{"compound": "C4 Mo1 Si1 W2", "space_group": "P3m1", "method": "PBEsol", "remark": "without LO-TO splitting", "ω_max(Γ) [cm-1]": 778}
{"compound": "Nb1 P2 Y1", "space_group": "R-3m", "method": "PBEsol", "remark": "without LO-TO splitting", "ω_max(Γ) [cm-1]": 355}
{"compound": "Bi2 In2 Sn1", "space_group": "C2/m", "method": "HSE06", "remark": "without LO-TO splitting", "ω_max(Γ) [cm-1]": 112}
{"compound": "Hf1 O6 Sc2 Sr1", "space_group": "P-3m1", "method": "r²SCAN", "remark": "without LO-TO splitting", "ω_max(Γ) [cm-1]": 810}